Calculated properties

crystal, space group, system, theory, result, experimental value
V2AlGaO8, "Cm, no. 8", -, DFT (r2SCAN), theoretical density 4.12 g/cc; ΔE vs. competing phases 22 meV/atom; cohesive energy of the solid 5.78 eV atom⁻¹, -
Cu3SrO4, "Pmmm, no. 47", -, rev-vdW-DF2, theoretical density 5.38 g/cc; ΔE vs. competing phases 59 meV/atom; total DOS at the Fermi energy 0.25 per eV per atom, -
OsO2Cl, "P4/mmm, no. 123", -, DFT (r2SCAN), theoretical density 6.28 g/cc; ΔE vs. competing phases 106 meV/atom; cohesive energy of the solid 4.63 eV atom⁻¹; total DOS at the Fermi energy 0.21 per eV per atom, -
ordered FeGa0.5Al0.5, "I4/mmm, no. 139", -, DFT (r2SCAN), theoretical density 6.83 g/cc; ΔE vs. competing phases 59 meV/atom; cohesive energy of the solid 4.07 eV atom⁻¹; total DOS at the Fermi energy 0.23 per eV per atom, -
Pd2BiTe3, "P3m1, no. 156", -, r2SCAN+rVV10, theoretical density 8.95 g/cc; ΔE vs. competing phases 27 meV/atom; cohesive energy of the solid 3.49 eV atom⁻¹; total DOS at the Fermi energy 0.38 per eV per atom, -
ScBiSe2, "R-3m, no. 166", -, r2SCAN+rVV10, theoretical density 6.29 g/cc; ΔE vs. competing phases 96 meV/atom; cohesive energy of the solid 4.27 eV atom⁻¹; total DOS at the Fermi energy 0.15 per eV per atom, -
Li4Br3(ClO2)3, Pm, -, r2SCAN+rVV10, theoretical density 2.44 g/cc; cohesive energy of the solid 2.80 eV atom⁻¹, -
SnO2, I4/m, -, DFT (r2SCAN), theoretical density 5.53 g/cc; ΔE vs. competing phases 107 meV/atom; cohesive energy of the solid 4.74 eV atom⁻¹, "SnO2 (P42/mnm): cohesive energy 4.7714 eV per atom (enthalpy of atomisation at 298.15 K); SnO2 (cassiterite, P42/mnm): density 6.99 g/cm³ (pure material)"
AuYSi, "P6_3/mmc, no. 194", -, DFT (r2SCAN), theoretical density 8.40 g/cc; ΔE vs. competing phases -29 meV/atom; cohesive energy of the solid 4.99 eV atom⁻¹; total DOS at the Fermi energy 0.44 per eV per atom, -
CsPd2Bi2, I4/mmm, -, r2SCAN+rVV10, theoretical density 8.41 g/cc; cohesive energy of the solid 3.28 eV atom⁻¹; total DOS at the Fermi energy 0.569 per eV per atom, -
hexagonal cesium magnesium chloride, -, -, DFT (r2SCAN), theoretical density 3.07 g/cc; ΔE vs. competing phases -33 meV/atom; cohesive energy of the solid 3.52 eV atom⁻¹, "density 3.07 g/cm³ (hexagonal, CsNiCl3 type, single crystal, directly measured density)"
gallium monofluoride (GaF), "P4/nmm, no. 129", -, DFT (r2SCAN), theoretical density 4.59 g/cc; cohesive energy of the solid 3.49 eV atom⁻¹, -
Al2Co2Ge, "P-3m1, no. 164", -, DFT (r2SCAN), theoretical density 6.14 g/cc; cohesive energy of the solid 4.41 eV atom⁻¹; total DOS at the Fermi energy 0.591 per eV per atom, -
TlPdKP2, "P2_1/m, no. 11", -, r2SCAN+rVV10, theoretical density 5.46 g/cc; cohesive energy of the solid 3.26 eV atom⁻¹, -
RbYSnF6, P21/m, -, DFT (r2SCAN), theoretical density 4.24 g/cc; ΔE vs. competing phases 69 meV/atom; cohesive energy of the solid 4.92 eV atom⁻¹, -
KScSeS, P2/m, -, r2SCAN+rVV10, theoretical density 3.34 g/cc; ΔE vs. competing phases 14 meV/atom; cohesive energy of the solid 4.69 eV atom⁻¹, -
β-thorium disilicide, -, -, DFT (r2SCAN), theoretical density 7.82 g/cc; ΔE vs. competing phases -95 meV/atom; cohesive energy of the solid 5.71 eV atom⁻¹; total DOS at the Fermi energy 0.42 per eV per atom, "density 7.828 g/cm³ (hexagonal, X-ray)"
Ag2BaS2, "P-3m1, no. 164", -, DFT (r2SCAN), theoretical density 5.75 g/cc; ΔE vs. competing phases 19 meV/atom; cohesive energy of the solid 3.79 eV atom⁻¹, -
Tl2CdPd3, "P6/mmm, no. 191", no spin, DFT (r2SCAN), theoretical density 10.98 g/cc; cohesive energy of the solid 3.19 eV atom⁻¹; total DOS at the Fermi energy 0.34 per eV per atom, -
Y3CI4, "P2_1/m, no. 11", -, r2SCAN+rVV10, theoretical density 5.33 g/cc; ΔE vs. competing phases 31 meV/atom; cohesive energy of the solid 4.64 eV atom⁻¹; total DOS at the Fermi energy 0.30 per eV per atom, -
Rh3SrAs, "P4mm, no. 99", -, DFT (PBE), theoretical density 8.35 g/cc; ΔE vs. competing phases 31 meV/atom; cohesive energy of the solid 4.80 eV atom⁻¹; total DOS at the Fermi energy 0.86 per eV per atom, -
ScAlGe, P4/nmm, -, DFT (r2SCAN), theoretical density 4.47 g/cc; cohesive energy of the solid 4.38 eV atom⁻¹; total DOS at the Fermi energy 0.505 per eV per atom, -
InCuSi2As4, "I-4, no. 82", -, r2SCAN+rVV10, theoretical density 5.04 g/cc; ΔE vs. competing phases -6 meV/atom; cohesive energy of the solid 3.76 eV atom⁻¹, -
10H-lead iodide, "P3m1, no. 156", -, r2SCAN+rVV10, theoretical density 6.01 g/cc; ΔE vs. competing phases -732 meV/atom; cohesive energy of the solid 2.74 eV atom⁻¹, "PbI2 (P-3m1): cohesive energy 1.97 eV per atom; PbI2 (hexagonal, P-3m1): density 6160 kg/m³ (298 K)"
K3OBr, "C2/m, no. 12", -, vdW-DF-cx, theoretical density 2.40 g/cc; ΔE vs. competing phases 43 meV/atom, -
Sn3PbTe4, "Pm-3m, no. 221", -, DFT (r2SCAN), theoretical density 6.75 g/cc; ΔE vs. competing phases 8 meV/atom; cohesive energy of the solid 3.03 eV atom⁻¹, -
Mg2Sr2P2Te, "R-3m, no. 166", -, r2SCAN+rVV10, theoretical density 3.67 g/cc; cohesive energy of the solid 3.82 eV atom⁻¹, -
In4Na3KO8, "R-3m, no. 166", -, DFT (r2SCAN), theoretical density 5.62 g/cc; cohesive energy of the solid 4.10 eV atom⁻¹, -
NASICON-type silver titanium phosphate, -, -, r2SCAN+rVV10, theoretical density 3.52 g/cc; ΔE vs. competing phases -23 meV/atom; cohesive energy of the solid 5.82 eV atom⁻¹, -
NiBi6I, C2/m, -, r2SCAN+rVV10, theoretical density 8.90 g/cc; ΔE vs. competing phases 57 meV/atom; cohesive energy of the solid 2.74 eV atom⁻¹; total DOS at the Fermi energy 0.30 per eV per atom, -
IrCoCeSi2, "I-4m2, no. 119", -, DFT (r2SCAN), theoretical density 9.12 g/cc; cohesive energy of the solid 5.94 eV atom⁻¹; total DOS at the Fermi energy 0.534 per eV per atom, -
PdSbPo, "R3, no. 146", -, r2SCAN+rVV10, theoretical density 9.72 g/cc; ΔE vs. competing phases 5 meV/atom; cohesive energy of the solid 3.53 eV atom⁻¹; total DOS at the Fermi energy 0.43 per eV per atom, -